Ru(0001) surface with a monolayer of hydrogen adsorbed at fcc hollow sites, N atom (bonded to 2 H and N) of intact adsorbed N2H4, coverage 0.99 per nm² by r2SCAN on r2SCAN+rVV10 geometries => Bader charge on N in the ground state -0.75 e, Bader charge on core-ionised N, counting the hole's positive charge -0.94 e, core-hole-induced increase in the adsorbate's Bader electron count (overestimates CT) 0.44
wurtzite gallium nitride, Au substituting for Ga (Au_{Ga}), charge -2 by r2SCAN => q_Bader(N) for one atom 2.2 Å from the defect center -1.51 e, N Bader charge averaged over 3 atoms located 2.3 Å from the center of the defect -1.54 e, Ga Bader charge averaged over 3 atoms located 3.1 Å from the center of the defect 1.62 e, Ga Bader charge averaged over 6 atoms located 3.2 Å from the center of the defect 1.62 e, Ga Bader charge averaged over 2 atoms located 3.3 Å from the center of the defect 1.62 e
wurtzite aluminum nitride (#186), C substituting for Al (C_{Al}), charge +1 by r2SCAN => N Bader charge averaged over 4 atoms located 1.6 Å from the center of the defect -1.86 e, Al Bader charge averaged over 6 atoms located 3.0 Å from the center of the defect 2.39 e, Al Bader charge averaged over 6 atoms located 3.1 Å from the center of the defect 2.39 e
gaseous bis(1-dimethylamino-2-methyl-2-propoxo)tin (Sn(dmamp)2), N atom (bonded to 3 C and Sn; one of 2 alike), isolated molecule by r2SCAN on r2SCAN+rVV10 geometries => Bader charge on N in the ground state -1.15 e, Bader charge on core-ionised N, counting the hole's positive charge -1.15 e, highest minus lowest initial-state N 1s core-level shift (CLS) among like atoms 0.05 eV
amorphous Ta2O5 capacitor with TiN(001) electrodes and 5.2 excess O atoms per nm², N atom (bonded to 6 Ti at 2.07 to 2.36 Å; 2.2 Å into the electrode from the electrode's outer plane) in a stack by r2SCAN (remark: one small model of the interface) => Bader charge on N in the ground state -1.79 e
beta-Si3N4 (P63/m), C on N's site next to P on Si's site, charge 0, on the N site with 3 Si at 1.73 to 1.74 Å by r2SCAN => q_Bader(N) for one atom 3.1 Å from the defect center -2.31 e, q_Bader(Si) for one atom 3.2 Å from the defect center 3.08 e, q_Bader(N) for one atom 3.3 Å from the defect center -2.31 e, q_Bader(Si) for one atom 3.5 Å from the defect center 3.08 e, q_Bader(N) for one atom 3.6 Å from the defect center -2.31 e, q_Bader(Si) for one atom 3.6 Å from the defect center 3.08 e
alpha-germanium, N-Sn pair (N_{Ge}–Sn_{Ge}), at the measured lattice, charge +1, atom: N with 3 Ge at 2.09 to 2.10 Å and 1 Sn at 2.29 Å, part of the defect by r2SCAN => ground-state Bader charge of N -1.34 e
bare RuAl(110) surface, N atom (bonded to 2 C and Zr; N-C 1.45 Å, N-Zr 2.12 Å) of intact adsorbed Zr(NMe2)4, coverage 1.00 per nm² by r2SCAN on r2SCAN+rVV10 geometries (remark: the hole is probably overscreened in this small cell; a charge-transfer final state, so the main line may lie higher) => Bader charge on core-ionised N, counting the hole's positive charge -1.19 e, core-hole-induced increase in the adsorbate's Bader electron count (overestimates CT) 0.69
α-cristobalite SiO2(101) with 4.9 single silanols per nm², N atom (in C9H22N3, which has no bond to the surface; bonded to 3 C) of reacted N,N'-diisopropyl-N'',N''-dimethylguanidine (turned into C9H22N3 (with H from the slab, with no bond to the surface)), coverage 0.61 per nm² by r2SCAN on r2SCAN+rVV10 geometries (remark: other products may be lower) => Bader charge on N in the ground state -1.29 e, Bader charge on core-ionised N, counting the hole's positive charge -1.19 e, core-hole-induced increase in the adsorbate's Bader electron count (overestimates CT) 0.07
amorphous HfO2 between TiN(001) electrodes with 5.2 more O per nm², N atom (bonded to 4 Ti at 1.98 to 2.07 Å; 2.2 Å from the defect's centre; in the electrode's outer plane) at a Ti vacancy (in the electrode's outer plane) in a stack by r2SCAN (remark: one small model of the interface; the stack has a lower, rebuilt form; atoms move off their sites) => Bader charge on N in the ground state -1.59 e
am-Al2O3 with a surface OH concentration of 7.2 per nm², N atom (bonded to 2 H and C, and to Al of the surface) of intact adsorbed MeNH2, coverage 0.90 per nm² by r2SCAN on r2SCAN+rVV10 geometries (remark: one small patch, and a learned potential made the glass; the surface is metastable, as it has a lower form) => Bader charge on N in the ground state -1.29 e, Bader charge on core-ionised N, counting the hole's positive charge -1.25 e, core-hole-induced increase in the adsorbate's Bader electron count (overestimates CT) 0.12
gaseous N,N-dimethylpropylamine (NMe2Pr), N atom (bonded to 3 C), isolated molecule by r2SCAN on r2SCAN+rVV10 geometries => Bader charge on N in the ground state -1.12 e, Bader charge on core-ionised N, counting the hole's positive charge -1.13 e
nickel monoaluminide (NiAl) (#221), single N atom in the nickel vacancy (V_Ni), shifted away from the vacancy centre,, CsCl type structure, 108-site supercell by r2SCAN => net Bader charge of nitrogen -2.23 e, minimum N-Ni distance 1.92 Å, distance of the nitrogen atom from its nominal lattice position 1.24 Å, CN(N) 5, Ω_rel 1.5 Å³, lowest eigenvalue of the elastic dipole tensor 0.7 eV
Si(100)-(2×1) with one NH2 and one H coadsorbed on each dimer in a non-alternating arrangement along the row, surface N atom (bonded to 2 H, and to Si of the adsorbate; donating an H bond to Cl, donating an H bond to N; 1.4 Å above the adsorbate-free surface's top heavy atom) beside reacted SiH2Cl2 (split into ClH4NSi (with NH2 from the slab, with no bond to the surface) and Cl (on Si)), coverage 0.85 per nm² by r2SCAN on r2SCAN+rVV10 geometries (remark: other products may be lower) => Bader charge on N in the ground state -1.68 e, Bader charge on core-ionised N, counting the hole's positive charge -1.43 e
HfZrO4 (Pc), N on O's site next to W on Hf's site, polar orthorhombic phase, Hf and Zr in alternate (001) planes, charge +1, on the O site with 2 Hf at 2.04 to 2.13 Å and 1 Zr at 2.17 Å, atom: N with 1 W at 1.76 Å, 1 Hf at 2.30 Å and 1 Zr at 2.34 Å, part of the defect by r2SCAN => ground-state Bader charge of N -1.28 e
rhodium silicide (RhSi) (#62), interstitial N diffusion, at the highest saddle for diffusion along [010], N next to 2 Si by r2SCAN => net Bader charge of nitrogen -1.96 e, volume of the N atom's Bader basin 10.9 Å³
c-boron nitride, Ti substituting for B (Ti_{B}), charge +1, atom: N with 3 B at 1.55 Å and 1 Ti at 1.81 Å, 1.8 Å from the defect by r2SCAN => ground-state Bader charge of N -1.98 e, Δq_Bader(N) relative to the pristine bulk 0.21 e
2H-tungsten disulfide, N-vacancy pair (N_{S}–V_{S}), 2H polytype, at the measured lattice, charge -1, atom: N with 3 W at 1.99 to 2.05 Å, part of the defect by r2SCAN => ground-state Bader charge of N -1.23 e
rhodium (Rh) (#225), N interstitial (N_{i}), 108-site supercell by r2SCAN => net Bader charge of nitrogen -0.88 e, minimum N-Rh distance 2.01 Å, CN(N) 6, Ω_rel 8.7 Å³, mean diagonal elastic dipole component (P11 + P22 + P33)/3 15.2 eV
bare TiN(100) surface, surface N atom (bonded to 5 Ti, and to Mo of the adsorbate; 0.1 Å above the adsorbate-free surface's top heavy atom) beside intact adsorbed MoCl5, coverage 0.86 per nm² by r2SCAN on r2SCAN+rVV10 geometries (remark: may be in another magnetic state; may include a change of magnetic state) => Bader charge on core-ionised N, counting the hole's positive charge -1.51 e
gaseous tetrakis(diethylamido)titanium (Ti(NEt2)4), N atom (bonded to 2 C and Ti; one of 4 alike), isolated molecule by r2SCAN on r2SCAN+rVV10 geometries => Bader charge on N in the ground state -1.26 e, Bader charge on core-ionised N, counting the hole's positive charge -1.19 e, highest minus lowest initial-state N 1s core-level shift (CLS) among like atoms 0.10 eV
amorphous HfO2 with 6.7 OH per nm², N atom (in C8H25N4Zr; bonded to 2 C and Zr, and to Hf of the surface) of reacted Zr(NMe2)4 (turned into C8H25N4Zr (with H from the slab, on Hf and O)), coverage 0.84 per nm² by r2SCAN on r2SCAN+rVV10 geometries (remark: one small patch, and a learned potential made the glass; other products may be lower) => Bader charge on N in the ground state -1.28 e, Bader charge on core-ionised N, counting the hole's positive charge -1.20 e, core-hole-induced increase in the adsorbate's Bader electron count (overestimates CT) 0.17
clean monoclinic ZrO2(-111) surface, N atom (in C2H6N; bonded to 2 C, and to Zr of the surface) of reacted Zr(NMe2)4 (split into C6H18N3Zr (on O and Zr) and C2H6N (on Zr)), coverage 0.75 per nm² by r2SCAN on r2SCAN+rVV10 geometries (remark: other products may be lower) => Bader charge on N in the ground state -1.26 e, Bader charge on core-ionised N, counting the hole's positive charge -1.20 e, core-hole-induced increase in the adsorbate's Bader electron count (overestimates CT) 0.28
sinoite (disilicon dinitride oxide), O-vacancy pair (O_{N}–V_{Si}), charge -1, atom: N with 1 N at 1.57 Å and 2 Si at 1.74 to 1.80 Å, 1.2 Å from the defect by r2SCAN => ground-state Bader charge of N -1.47 e, Δq_Bader(N) relative to the pristine bulk 0.84 e
O-covered Mo(110) (0.50 ML, threefold sites, 2×1), N atom (in C9H17N2Zr; bonded to 2 C and Zr, and to Mo of the surface) of reacted ZrCp(NMe2)3 (split into C9H17N2Zr (on Mo and O) and C2H6N (on Mo)), coverage 0.89 per nm² by r2SCAN on r2SCAN+rVV10 geometries (remark: other products may be lower) => Bader charge on N in the ground state -1.24 e, Bader charge on core-ionised N, counting the hole's positive charge -1.20 e, core-hole-induced increase in the adsorbate's Bader electron count (overestimates CT) 0.53
TiSi2 (Fddd), N on Si's site at the stacking fault on (001), with a shift of 1/4[110], axes b < a < c by r2SCAN => QTAIM charge of N in the site adjacent to the fault plane -1.62 e, nearest-neighbor distance of N on the site nearest the fault plane 1.903 Å, Bader charge on N in the bulk-like region far from the fault -1.84 e, distance between N and its closest neighboring atom, far from the fault 1.934 Å, relaxation volume Ω_rel in the bulk-like region distant from the fault -4.2 Å³
am-InGaZnO4 with a surface OH concentration of 6.9 per nm², N atom (bonded to 2 C and Zr, and to Ga of the surface) of intact adsorbed Zr(NMe2)4, coverage 0.86 per nm² by r2SCAN on r2SCAN+rVV10 geometries (remark: one small patch, and a learned potential made the glass; the surface is metastable, as it has a lower form; at best metastable, as a reacted form is lower) => Bader charge on N in the ground state -1.29 e, Bader charge on core-ionised N, counting the hole's positive charge -1.21 e, core-hole-induced increase in the adsorbate's Bader electron count (overestimates CT) 0.23
rutile GeO2 (P42/mnm), N on O's site next to interstitial H, charge 0, atom: N with 1 H at 1.02 Å, 3 Ge at 1.92 to 1.93 Å and 1 O at 2.49 Å, part of the defect by r2SCAN => ground-state Bader charge of N -1.50 e
copper dialuminide (CuAl2) (#140), N_i–N_i defect pair, θ phase structure, 96-site supercell, 2.69 Å apart, sharing 2 host neighbours, each N beside 4 Al by r2SCAN (remark: leaves out electrons at density maxima between the atoms) => net Bader charge of nitrogen -2.36 e
am-Ta2O5 with a surface OH concentration of 4.7 per nm², N atom (in C6H18N3Ti; bonded to 2 C and Ti; accepting an H bond from O; one of 3 alike) of the adsorbed product of the step O-H* + Ti(NMe2)4 → O-Ti(NMe2)3* + HNMe2, coverage 0.79 per nm² by r2SCAN on r2SCAN+rVV10 geometries (remark: one small patch, and a learned potential made the glass; the surface is metastable, as it has a lower form; the product may have lower forms) => Bader charge on N in the ground state -1.25 e, Bader charge on core-ionised N, counting the hole's positive charge -1.20 e, core-hole-induced increase in the adsorbate's Bader electron count (overestimates CT) 0.18, highest minus lowest initial-state N 1s core-level shift (CLS) among like atoms 0.37 eV